polar orthorhombic ZrO2 (space group 29) with cation-site Sc at 12.5% and compensating O vacancies on 3.12% of the O sublattice, (111) thin film under 0% epitaxial strain, equal biaxial, one Zr28Sc4O62 SQS supercell, single-domain, Cartesian 1 along the longest lattice vector of the polar cell, 3 along +P with fluorite as the zero of polarization
functional: LDA
remark: not checked against measurements; the polar phase is strongly distorted; functionals disagree widely
piezoelectric coefficient e33: 0.48 C/m²

polar orthorhombic (Pca21) Hf0.5Zr0.5O2 with Se on 6.25% of the anion sites, stress-free, one quasi-random Hf16Zr16O60Se4 cell, single domain, axis 1 the long one and 3 along the polarization as counted from fluorite
functional: HSE06
remark: not checked against measurements
piezoelectric coefficient e33: -1.06 C/m²
piezoelectric coefficient e31: -1.58 C/m²
piezoelectric coefficient e32: -2.31 C/m²
piezoelectric coefficient e15: -0.42 C/m²
piezoelectric coefficient e24: 0.46 C/m²

Ba/Ta co-substituted Pca2₁ Hf0.5Zr0.5O2 (Ba on 3.12% of cation sites, Ta on 6.25% of cation sites), σ = 0, Zr15Hf14Ta2BaO64 SQS (one configuration), monodomain, direction 1 = longest axis, direction 3 = +P defined from the fluorite structure
functional: r2SCAN+rVV10
remark: not checked against measurements
piezoelectric coefficient e33: -1.59 C/m²
piezoelectric coefficient e31: -1.88 C/m²
piezoelectric coefficient e32: -1.71 C/m²
piezoelectric coefficient e15: -0.22 C/m²
piezoelectric coefficient e24: 0.79 C/m²

polar orthorhombic (Pca21) Hf0.5Zr0.5O2 with La on 6.25% of the cation sites and Ta on 6.25% of the cation sites, (001) film at +2% biaxial strain, one quasi-random Hf14Zr14La2Ta2O64 cell, single domain, axis 1 the long one and 3 along the polarization as counted from fluorite
functional: r2SCAN+rVV10
remark: not checked against measurements
piezoelectric coefficient e33: -2.50 C/m²
piezoelectric coefficient e31: -3.89 C/m²
piezoelectric coefficient e32: -2.31 C/m²
piezoelectric coefficient e15: -0.67 C/m²
piezoelectric coefficient e24: 0.38 C/m²

wz-GaN:Ca,Nb with 8.33% Ca and 4.17% Nb as percentages of all cation sites, single-domain, fully relaxed Ga42Ca4Nb2N48 supercell, one special quasi-random structure
functional: r2SCAN+rVV10
remark: not checked against measurements
piezoelectric coefficient e33: 1.01 C/m²
piezoelectric coefficient e31: -0.44 C/m²
piezoelectric coefficient e15: -0.30 C/m²
substrate-clamped piezoelectric coefficient (e31,f): -0.80 C/m²

polar orthorhombic (Pca21) Hf0.5Zr0.5O2 with S on 1.56% of the anion sites, σ = 0, Hf16Zr16O63S SQS (one configuration), monodomain, direction 1 = longest axis, direction 3 = +P defined from the fluorite structure
functional: r2SCAN
remark: not checked against measurements
piezoelectric coefficient e33: -1.45 C/m²
piezoelectric coefficient e31: -1.87 C/m²
piezoelectric coefficient e32: -1.70 C/m²
piezoelectric coefficient e15: -0.30 C/m²
piezoelectric coefficient e24: 0.71 C/m²

Sr/Nb co-substituted Pca2₁ ZrO2 (Sr on 3.12% of cation sites, Nb on 6.25% of cation sites), σ = 0, Zr29Nb2SrO64 SQS (one configuration), monodomain, direction 1 = longest axis, direction 3 = +P defined from the fluorite structure
functional: r2SCAN
remark: not checked against measurements
piezoelectric coefficient e33: -1.56 C/m²
piezoelectric coefficient e31: -2.33 C/m²
piezoelectric coefficient e32: -2.02 C/m²
piezoelectric coefficient e15: -0.31 C/m²
piezoelectric coefficient e24: 0.83 C/m²

polar orthorhombic HfO2 (space group 29) with cation-site Na at 6.25% and compensating O vacancies on 4.69% of the O sublattice, σ = 0, Hf30Na2O61 SQS (one configuration), monodomain, direction 1 = longest axis, direction 3 = +P defined from the fluorite structure
functional: PBEsol
remark: not checked against measurements; functionals disagree widely
piezoelectric coefficient e33: -0.06 C/m²

Ce-doped wurtzite ZnO with Ce on 4.17% of cation sites and charge-compensating vacancies on 4.17% of cation sites, single-domain, fully relaxed Zn44Ce2O48 supercell, one special quasi-random structure
functional: r2SCAN
remark: not checked against measurements
piezoelectric coefficient e33: 1.08 C/m²
piezoelectric coefficient e31: -0.66 C/m²
piezoelectric coefficient e15: -0.52 C/m²
substrate-clamped piezoelectric coefficient (e31,f): -1.18 C/m²